According to HSE06-D3(BJ)//r2SCAN+rVV10, the reaction O-Ni(C5H5)* + NH3 → O-Ni(NH2)* + CpH (co-reactant's ligand exchange; following O-H* + NiCp2 → O-Ni(C5H5)* + CpH; the grafted Ni is bonded to one O of the surface) on α-cristobalite SiO2(101) terminated by 4.9 non-geminal single silanol groups per nm² (1.63 nm² slab cell) (remark: r2SCAN+rVV10 missed its lab check on barriers) has a ΔE‡ (from the adsorbed state) of 2.12 eV, an E_TS relative to separated reactants of 1.09 eV, an E_b,rev referenced to the adsorbed products of 0.43 eV and an overall reaction barrier, maximum energy rise from any state to a subsequent state, including product desorption of 2.31 eV.